crystal & space group & system & functional & remark & calculated E$_{gap}$ [eV] & experiment \\
\hline
UCoP2 & I4/mmm & - & HSE06 hybrid DFT & - & 0.00 & - \\
xenon & Fm$\bar{3}$m & - & HSE06+D3 & - & 7.38 & Xe (solid, Fm-3m): band gap = 9.3 eV (55 K) \\
Sn3SSe3Te2 & P3m1 & P3m1 order with 25% unlike pairs & HSE06+D3(BJ) & - & 0.00 & - \\
Rb$_{2}$S$_{4}$Sn$_{2}$Sr & C2/m & +2% biaxial strain in (001), no Poisson relaxation & evGW@r2SCAN & - & 2.09 & - \\
Ag$_{4}$Ca$_{2}$Ge$_{3}$Sc & P$\bar{4}$m2 & lattice parameters set to Ca$_{2}$ScPd$_{4}$Ge$_{3}$ values & DFT (PBEsol) & - & 0.00 & - \\
BGaSb$_{2}$Si$_{4}$ & I$\bar{4}$ & - & TASK & doubtful: the gap is so narrow that the bands may be crossed or inverted & 0.14 & - \\
Ba7Y3O2 & Cmmm & - & SCAN+rVV10 & - & 0.00 & - \\
FeInIr$_{2}$ & P4/mmm & P4/mmm-type order, 33% pairs of dissimilar atoms & DFT (PBEsol) & - & 0.00 & - \\
SnTi$_{3}$ & Pm$\bar{3}$m & under biaxial strain of +2.4% in the (110) plane & DFT-LDA & - & 0.00 & - \\
Mn$_{4}$Ni$_{5}$ & I4/mmm & under biaxial strain of +1.5% in the (001) plane & r2SCAN meta-GGA & not the ground state & 0.00 & - \\
MoNi$_{8}$V & P4/m & - & r2SCAN+SOC & - & 0.00 & - \\
Cl$_{2}$CuH$_{4}$O$_{4}$Pb$_{2}$ & P4mm & - & HSE06 hybrid DFT & - & 3.36 & - \\
Cs$_{2}$F$_{6}$InNa & Fm$\bar{3}$m & - & GW (G0W0 from r2SCAN) & - & 9.32 & - \\
ClI$_{3}$Sn & P6$_{3}$mc & - & r2SCAN-L & - & 1.89 & - \\
CoLaSn$_{6}$ & P4/mmm & external pressure of 1 GPa & optB86b-vdW & - & 0.00 & - \\
Cl$_{2}$CrH$_{4}$O$_{2}$ & C2/m & 120° spin-spiral state & HSE06 hybrid DFT & - & 3.93 & - \\
Br$_{6}$C$_{2}$Zn & P2$_{1}$/c & external pressure of 2 GPa & HSE06+D3 & - & 3.40 & - \\
C$_{8}$H$_{8}$ClNO$_{6}$ & P$\bar{1}$ & external pressure of 2 GPa & HSE06+D3 & - & 3.46 & - \\
body-centered cubic niobium metal & - & +5.4% shear, axes [110] and [001] & MS1 & - & 0.00 & unstrained Nb (Im-3m): band gap = 0 eV (a metal, no gap) \\
Fe$_{3}$Ga$_{4}$Mn & P4/mmm & lattice parameters set to MnFe$_{3}$Al$_{4}$ values & r2SCAN+rVV10 & - & 0.00 & - \\
N$_{4}$Ti$_{4}$V & I4/m & - & HSE06 hybrid DFT & - & 0.00 & - \\
ordered In$_{0.5}$Al$_{0.5}$Sb & P6$_{3}$mc & - & DFT-LDA & - & 0.00 & - \\
Cu$_{3}$MnTe$_{4}$ & P$\bar{4}$2m & lattice parameters set to MnFe$_{3}$Te$_{4}$ values & r2SCAN meta-GGA & - & 0.00 & - \\
FeBiO4 & I41/a & at 1.5 GPa & PBEsol+DMFT & - & 0.00 & - \\
MgSiO3 post-perovskite & Cmcm & +2.4% uniaxial strain along [100], other dimensions held & HSE06 hybrid DFT & - & 6.68 & unstrained MgSiO3 (enstatite, Pbca): band gap = 8.8 eV (300 K, normal-incidence specular reflectance) \\
Ag$_{2}$GeSiTe$_{4}$ & C2 & - & r2SCAN meta-GGA & doubtful: a label or description may not fit the structure that was computed & 0.41 & - \\
ReRu$_{3}$ & P6$_{3}$/mmc & - & HSE06 hybrid DFT & - & 0.00 & - \\
MnAl6 & Cmcm & - & HSE06 hybrid DFT & - & 0.00 & band gap = 0 eV (metallic, no gap) \\
Ge$_{3}$H$_{3}$O$_{6}$Sc & R3m & - & DFT (PBEsol) & - & 1.78 & - \\
AsFSr & Cmcm & - & r2SCAN meta-GGA & - & 0.00 & - \\
CuIr$_{7}$ & Fm$\bar{3}$m & under biaxial strain of -3% in the (001) plane & HSE06 hybrid DFT & - & 0.00 & - \\
C7H7BrN2S & P-1 & - & HSE06+D3 & - & 4.42 & - \\